DFT results

Al3NiZr [Pnma] by r2SCAN -> Bader partial charge averaged over Zr sites 1.20 e, Bader partial charge averaged over Ni sites -3.95 e, Bader partial charge averaged over Al sites 0.92 e
Sn5Co3Ge [C2/m] by r2SCAN -> average QTAIM atomic volume of Co 14.6 Å³, average QTAIM atomic volume of Sn 24.2 Å³, average QTAIM atomic volume of Ge 21.1 Å³
Ba2InRhO6 [Fm-3m] by r2SCAN -> position of the reflectivity dip 490 nm, reflectance at the local minimum of the reflection spectrum 13 %
MnHf6Sb2 [P-62m] by r2SCAN -> modulus of the antimony nuclear quadrupole coupling e²Qq/h 7.56 MHz, highest zero-field quadrupole resonance frequency of the Sb nuclei 2.23 MHz
PtY8Se3S4 [R-3m] by r2SCAN -> average QTAIM atomic volume of Y 15.5 Å³, average QTAIM atomic volume of Pt 34.8 Å³, average QTAIM atomic volume of Se 31.1 Å³, average QTAIM atomic volume of S 28.0 Å³
Sr(NH3)2I2 [C2/m] by r2SCAN+rVV10 -> calculated electronic band gap 4.31 eV
Rb3P2Br9 [P-3m1] by r2SCAN+rVV10 -> calculated electronic band gap 1.59 eV
beta-Ta [P-421m] by r2SCAN -> real part of the dielectric function at 633 nm -1.5, ε2 at 633 nm 30
BiYb2BaNa3Sb2 [Amm2] by r2SCAN+rVV10 -> CIELAB lightness L* 69, CIELAB a* 0.00, CIELAB b* (+ yellow, − blue) -6, chroma C* 6
CdLiKO2 [C2/m] by r2SCAN -> electron DOS effective mass 0.42 m0, effective density of states for electrons at T = 300 K 6.9e+18 cm^-3, energy separation to the next conduction band 2.11 eV, hole mass 2.4 m0, valence band DOS mass 3.8 m0, valence-band effective DOS at 300 K 1.9e+20 cm^-3
InAu14Ni [Amm2] by r2SCAN -> average QTAIM atomic volume of Ni 12.5 Å³, average QTAIM atomic volume of Au 17.8 Å³, average QTAIM atomic volume of In 14.9 Å³
ordered CuSb0.5As0.5 [Amm2] by r2SCAN -> average volume per atom 19.2 Å3/atom